First-principles data

According to PBEsol, the (110) surface of MnFeNi [I4mm] (6.9 Å film) has a surface energy of 2.91 J m⁻².
At the LDA level, the (110) facet of tetragonal Fe<sub>2</sub>CoPd [P4/mmm] (5.8 Å thick film) (remark: doubtful: it includes the strain energy of another functional's geometry) shows a surface energy of 2.54 J m⁻².
According to MEAM (force field), the (100) surface of Fe4Ni [C2/m] (5.8 Å film) has a surface energy of 2.41 J m⁻².
At the r2SCAN level, the (001) facet of cubic MoSi [P2<sub>1</sub>3] (9.8 Å thick film) (remark: doubtful: it includes the strain energy of another functional's geometry) shows a surface energy of 2.30 J m⁻².
At the PBE level, the (11-20) facet of rhombohedral HfZrCN [R3m] (4.9 Å thick film) (remark: doubtful: it includes the strain energy of another functional's geometry) shows a surface energy of 3.26 J m⁻².
At the PBE level, the (010) facet of monoclinic CuAu [C2/m] (9.6 Å thick film) shows a surface energy of 1.07 J m⁻².
At the PBEsol level, the (100) facet of tetragonal TaNbN [P4/nmm] (7.9 Å thick film) (remark: doubtful: it includes the strain energy of another functional's geometry) shows a surface energy of 2.67 J m⁻².
At the MACE-MPA-0 (machine-learned potential) level, the (001) facet of beta-diantimony trioxide (8.1 Å thick film) shows a surface energy of 0.62 J m⁻².
At the r2SCAN+D3(BJ)-ATM level, the (010) facet of monoclinic ScCu<sub>3</sub>In<sub>2</sub>O<sub>6</sub> [C2/m] (9.8 Å thick film) shows a surface energy of 1.20 J m⁻².
According to PBE+D3(BJ), the (010) facet of monoclinic AgCuS<sub>2</sub> [P2<sub>1</sub>/c] (7.2 Å thick film) (remark: doubtful: it includes the strain energy of another functional's geometry) has a surface energy of 0.75 J m⁻².
According to PET-MAD-S 1.6 (machine-learned potential), the (110) facet of tetragonal NaBi [P4/mmm] (14.4 Å thick film) has a surface energy of 0.25 J m⁻².
According to PBEsol, the (010) facet of monoclinic Na<sub>2</sub>AgIn<sub>3</sub>S<sub>6</sub> [C2/m] (11.3 Å thick film) has a surface energy of 0.50 J m⁻².
At the PW91 level, the (11-20) surface of In2CO [P3m1] (5.5 Å film) (remark: doubtful: it includes the strain energy of another functional's geometry) shows a surface energy of 1.02 J m⁻².
According to PBE, the (010) facet of orthorhombic ordered W<sub>0.5</sub>Mo<sub>0.5</sub>Si<sub>2</sub> [Cmmm] (11.7 Å thick film) (remark: doubtful: it includes the strain energy of another functional's geometry) has a surface energy of 2.45 J m⁻².
At the PBEsol level, the (001) facet of tetragonal PtCu<sub>2</sub> [I4/mmm] (14.7 Å thick film) shows a surface energy of 1.86 J m⁻².
According to PBE, the (11-20) facet of LiNbO3-type zinc metagermanate [R3c] (5.1 Å thick film) has a surface energy of 0.87 J m⁻².
At the PBEsol level, the (001) surface of ScGe [Cmcm] (9.3 Å film) shows a surface energy of 1.38 J m⁻².
According to PBE, the (11-20) facet of rhombohedral LaY [R3m] (7.4 Å thick film) has a surface energy of 0.90 J m⁻².
According to PBEsol, the (11-20) facet of rhombohedral CdZnAsI [R3m] (6.6 Å thick film) has a surface energy of 0.21 J m⁻².
At the PET-OMAD-S (machine-learned potential) level, the (11-20) surface of GaAlN2 [P3m1] (6.3 Å film) shows a surface energy of 2.06 J m⁻².
At the PET-OMat-S (machine-learned potential) level, the (110) facet of orthorhombic BaFe<sub>2</sub>S<sub>3</sub> [Cmcm] (20.3 Å thick film) shows a surface energy of 0.19 J m⁻².
According to LDA, the (110) surface of chalcopyrite AgGaS2 [I-42d] (8.2 Å film) (remark: doubtful: it includes the strain energy of another functional's geometry) has a surface energy of 0.55 J m⁻².
According to r2SCAN, the (100) facet of orthorhombic ZrNiGe<sub>2</sub> [Pmn2<sub>1</sub>] (5.9 Å thick film) (remark: doubtful: it includes the strain energy of another functional's geometry) has a surface energy of 1.29 J m⁻².
According to WC, the (111) surface of fluorite-type CoSi2 [Fm-3m] (9.2 Å film) (remark: doubtful: it includes the strain energy of another functional's geometry) has a surface energy of 1.72 J m⁻².